- amorphous SiO2 with 4.1 OH/nm², band of the bend of OH bonded to Si (mixed with the Si-O stretch of OH bonded to Si; motion of the slab's own bonds; the lower in wavenumber of 2 such; one mode per cell) at the reacting site before the step O-H* + Si(nPr)Cl3 → O-Si(nPr)Cl2* + HCl, slab model with a cell area of 1.5 nm²: r²SCAN+rVV10 (remark: one small patch, and a learned potential made the glass; less sure, as it couples to atoms that were held) share of the named motion in the band 62 %
- amorphous In-Ga-Zn-O (In:Ga:Zn = 1:1:2), Zn atom (bonded to 4 O; 3.39 Å from the defect) at an O vacancy holding one H (charge +1; as H on metal; the missing O was bonded to 1 In, 1 Ga and 2 Zn; nearest metals Zn at 2.0 Å, Zn at 2.0 Å, In at 2.2 Å, Ga at 2.5 Å and Zn at 3.4 Å): HSE06 on r²SCAN geometries (remark: such values missed their lab check; a learned potential made the glass) quadrupole coupling C_Q of ⁶⁷Zn -25.5 MHz